Calculated properties

At the r²SCAN level, the (10-12) surface of ScHfN (P3m1) shows a surface energy per unit area of 1.70 J m⁻².
At the r2SCAN+rVV10 level, the (10-14) surface of SnGe3Te4 (R3m) shows a surface energy per unit area of 0.35 J m⁻².
At the r²SCAN level, the (105) Al5FeMn4 surface (P4/mmm, #123) shows a surface energy per unit area of 1.57 J m⁻².
According to r²SCAN, the (110) surface of Ti5Ru (P4/mmm) has a surface energy per unit area of 1.92 J m⁻².